First-principles data

Br₆Cs₂LaRb (P2₁/c) was studied in r2SCAN+rVV10, where its E(VB) − E(VB−1) equals 0.00 eV.
scheelite-type BiLiMo₂O₈ (I4̄) was studied in r²SCAN, where its E(VB) − E(VB−1) equals 0.95 eV.
Within r2SCAN+rVV10, Cl₉Nb₂Rb₅S₄ (Immm) is found to have an E(VB) − E(VB−1) of 1.03 eV.
Within r2SCAN+rVV10, H₃I₃N₂ (P2₁/m) is found to have an E(VB) − E(VB−1) of 0.64 eV.
Within r2SCAN+rVV10, Al₂Br₄Cl₄Pt (C2/m) is found to have an E(VB) − E(VB−1) of 0.01 eV.
C₈H₁₂Cl₃N₅Os (C2/c) was studied in r2SCAN+rVV10, where its E(VB) − E(VB−1) equals 0.00 eV.
Within r2SCAN+rVV10, C15H12O2S (P-1) is found to have an E(VB) − E(VB−1) of 0.06 eV.
Within r²SCAN, KNaNdNbO5 (P4/nmm) is found to have an E(VB) − E(VB−1) of 0.39 eV.
CdHfO₆Te (P3̄1c) was studied in r²SCAN, where its E(VB) − E(VB−1) equals 0.04 eV.
RbLu(SeO4)2 (C2/m) was studied in r²SCAN, where its E(VB) − E(VB−1) equals 0.00 eV.
Within r2SCAN+rVV10, KBrCl3 (P1) is found to have an E(VB) − E(VB−1) of 0.03 eV.
Within r²SCAN, Cs2CeW3O12 (R-3m) is found to have an E(VB) − E(VB−1) of 0.14 eV.
Within r²SCAN, O₃Rb₂Ti (Cmcm) is found to have an E(VB) − E(VB−1) of 0.00 eV.
Within r²SCAN, F₆Na₂Sn (P4₂/mnm) is found to have an E(VB) − E(VB−1) of 0.00 eV.
S₂Sn (R3̄m) was studied in r2SCAN+rVV10, where its E(VB) − E(VB−1) equals 0.19 eV.
Within r2SCAN+rVV10, C₉H₂₀O₄S₂ (P1̄) is found to have an E(VB) − E(VB−1) of 0.01 eV.
Within r2SCAN+rVV10, C4H12CaO10 (P-1) is found to have an E(VB) − E(VB−1) of 0.03 eV.
Bi3SCl7 (P3m1) was studied in r2SCAN+rVV10, where its E(VB) − E(VB−1) equals 0.04 eV.
C₆H₆CdN₈O₄ (C2/c) was studied in r2SCAN+rVV10, where its E(VB) − E(VB−1) equals 0.00 eV.
Na2CdSe2 (P3m1) was studied in r2SCAN+rVV10, where its E(VB) − E(VB−1) equals 0.02 eV.
Within r2SCAN+rVV10, AcAg₂Cl₆Na (R3) is found to have an E(VB) − E(VB−1) of 0.00 eV.
Within r²SCAN, Na₂O₆Si₂Zn (Fdd2) is found to have an E(VB) − E(VB−1) of 0.00 eV.
Cu₃FS₃Te (R3m) was studied in r²SCAN, where its E(VB) − E(VB−1) equals 0.32 eV.
C₁₁H₁₁NO₄ (P2₁) was studied in r2SCAN+rVV10, where its E(VB) − E(VB−1) equals 0.04 eV.
Ag₂AuCsS₂ (C2/m) was studied in r2SCAN+rVV10, where its E(VB) − E(VB−1) equals 0.18 eV.
Within r2SCAN+rVV10, CaTe (P6₃/mmc) is found to have an E(VB) − E(VB−1) of 0.00 eV.
Within r2SCAN+rVV10, HgBr₂·H₂O (Cmc2₁) is found to have an E(VB) − E(VB−1) of 0.06 eV.
K₂NdPmS₄ (P2/m) was studied in r2SCAN+rVV10, where its E(VB) − E(VB−1) equals 0.00 eV.
ordered Cs₀.₅K₁.₅ZnSn (Pm) was studied in r²SCAN, where its E(VB) − E(VB−1) equals 0.42 eV.
ordered K₀.₅Na₀.₅MgSi₂O₅F (C2/m) was studied in r²SCAN, where its E(VB) − E(VB−1) equals 0.08 eV.
FrGa₉Rb₂ (I4̄m2) was studied in r²SCAN, where its E(VB) − E(VB−1) equals 0.39 eV.
Cs2TiBr2F4 (I4/mmm) was studied in r2SCAN+rVV10, where its E(VB) − E(VB−1) equals 0.00 eV.